Formula	Space group	System	Method	Minimum distance between the two selenium atoms [angstrom]
triclinic Ir4SeO7	#1	dopants far apart	r2SCAN	3.218
monoclinic Ga8As5SeSb2	#5	dopants far apart	r2SCAN	5.700
Ag4Cd2Sn2Te7Se	P1	close pair	HSE06	4.567
triclinic Hg2Zn6SeS7	#1	intermediate pair configuration	HSE06	5.490